Computed values

| formula | space group | case | theory | remark | result |
|---|---|---|---|---|---|
| USeTe (110) surface | Pnma, orthorhombic | film 7.3 angstroms in thickness | GGA-PBEsol | - | mean NN distance 2.850 Å; slab thickness between the outermost nuclei 7.433 Å; min. internuclear distance 2.702 Å |
| Ca2Ir3NiGe4 | C222, orthorhombic | indium replacing germanium (In_Ge) (site 1 of 3), substituted fraction x = 1/12 | HSE | - | DOS near E_F (about ±0.4 eV) 0.430 states/eV per atom |
| NiAgZn4 (100) surface | C2/m, monoclinic | film 17.2 angstroms in thickness | GGA-PBEsol | - | surface energy 1.0 J/m² |
| V8Ru (101) surface | I4/mmm, tetragonal | film 11.2 angstroms in thickness | HSE | - | work function Φ 3.8 eV |
| Pb6S2Te3Se | C2, monoclinic | - | evGW0@r²SCAN | - | calculated VBM–CBM gap 0.8 eV |
| CrRh8 | I4/mmm, tetragonal | - | r²SCAN | - | DOS near E_F (about ±0.2 eV) 0.961 states/eV per atom |
| VNi5In | P4/mmm, tetragonal | neutral indium antisite on the vanadium site (In_V), 28-atom supercell, referenced to the pure elements | LDA | doubtful: it includes the strain energy of another functional's geometry | E_form 0.8 eV |
| GeS (germanium(II) sulfide) | R3m, rhombohedral | (11-20) slab, film 9.4 angstroms in thickness | PET-OMAD-S (machine-learned potential) | - | surface energy 0.4 J/m² |
| ordered Ta0.25Nb0.75As0.25P0.75 | Cm, monoclinic | - | LDA | - | DOS near E_F (about ±0.4 eV) 0.256 states/eV per atom |
| AgAt | F-43m | (110) surface, 9.4 Å film | r²SCAN | - | calculated E_g (direct) 1.686 eV |
| Na2ZnPH (100) surface | P21/m, monoclinic | film 12.0 angstroms in thickness | HSE12 | - | calculated VBM–CBM gap 1.8 eV |
| BaAgSF (100) surface | P4/nmm, tetragonal | film 16.8 angstroms in thickness | BEEF-vdW | - | E_vac − E_VBM 4.3 eV |
| BaAlSiF | P4/nmm | (100) surface, 12.6 Å film | GGA-PBEsol | - | work function Φ 3.4 eV |
| Fe4PdNi7 | P-1 | (001) surface, 12.3 Å film | GGA-PBEsol | - | calculated VBM–CBM gap 0.0 eV |
| Hf3Zr3PdSb2 | P31m, trigonal | neutral hafnium antisite on the zirconium site (Hf_Zr), 27 atoms/cell | r²SCAN | - | average outward displacement of the defect's nearest neighbors -0.008 Å; largest displacement magnitude among host-lattice atoms 0.019 Å |
| Pd6Cu6InSn2 | C2/m, monoclinic | - | WC | - | calculated VBM–CBM gap 0.0 eV |